Simulation summary

one extra Ba atom in 7% F fluorosilicate glass (SiOF), charge +2, mean over cells' lowest sites
functional: r²SCAN
remark: the glass is a bond-switching model
Bader effective charge of Ba, positive for electron loss: 1.79 e
total magnetisation: 0 μ_B